Calculated properties

| Compound | System | Functional | Remark | Lattice parameter in the armchair direction [angstrom] | Lattice constant along the zigzag direction [angstrom] | Distance between the top and bottom atomic planes [angstrom] | Polar displacement of the metal atoms along the armchair direction [angstrom] | in-plane P_2D [pC/m] | Electrostatic potential jump across the slab, top minus bottom vacuum [V] |
|---|---|---|---|---|---|---|---|---|---|
| monolayer SnGeSSe in the SnS structure (Ge, Se above, Sn, S below) | relaxed from a polar start | DFT (r2SCAN) | not checked against measurements | 4.642 | 3.846 | 2.75 | 0.585 | 452 | -0.424 |